At the r²SCAN level, Sr₂InIrO₆ [P2₁/c, No. 14] shows a valence-band separation Ev1 − Ev2 within the VBM spin channel of 0.00 eV.

According to r2SCAN+U, KNiRhF6 [Imma] has a valence-band separation Ev1 − Ev2 within the VBM spin channel of 0.05 eV.

According to r²SCAN, Li5PtO4 [P-1] has a valence-band separation Ev1 − Ev2 within the VBM spin channel of 0.11 eV.

According to r²SCAN, Cu₃Zn₃Te₂O₁₂ [I2₁3, No. 199] has a valence-band separation Ev1 − Ev2 within the VBM spin channel of 0.00 eV.

At the r²SCAN level, CuCmOTe [P4/nmm, No. 129] shows a valence-band separation Ev1 − Ev2 within the VBM spin channel of 0.00 eV.

At the r2SCAN+U level, Ba₃Hf₂MoO₉ [C2/m, No. 12] shows a valence-band separation Ev1 − Ev2 within the VBM spin channel of 0.01 eV.

According to r2SCAN+U, Li₃NiOF₃ [P4/mmm, No. 123] has a valence-band separation Ev1 − Ev2 within the VBM spin channel of 0.78 eV.

At the r2SCAN+U level, Bi₂FeInO₆ [R3, No. 146] shows a valence-band separation Ev1 − Ev2 within the VBM spin channel of 0.00 eV.

According to r2SCAN+rVV10, TlCuAsBr₆ [C2, No. 5] has a valence-band separation Ev1 − Ev2 within the VBM spin channel of 0.07 eV.

According to r2SCAN+U, Cu₂NiO₄ [I4₁/a, No. 88] has a valence-band separation Ev1 − Ev2 within the VBM spin channel of 0.33 eV.

According to r2SCAN+U, NiSeO₄ [C2/c, No. 15] has a valence-band separation Ev1 − Ev2 within the VBM spin channel of 0.31 eV.

At the r²SCAN level, NiGa₂Se₄ [P1, No. 1] shows a valence-band separation Ev1 − Ev2 within the VBM spin channel of 0.00 eV.

At the r2SCAN+U level, Ruddlesden–Popper Sr₂FeO₃F shows a valence-band separation Ev1 − Ev2 within the VBM spin channel of 0.00 eV.

According to r²SCAN, Na₂PaNpN₄ [P2/m, No. 10] has a valence-band separation Ev1 − Ev2 within the VBM spin channel of 0.31 eV.

According to r²SCAN, Ca₄FeNi₂C₅ [C2/m, No. 12] has a valence-band separation Ev1 − Ev2 within the VBM spin channel of 0.29 eV.

At the r²SCAN level, Ba₂Ag₅CmS₆ [C2/m, No. 12] shows a valence-band separation Ev1 − Ev2 within the VBM spin channel of 0.26 eV.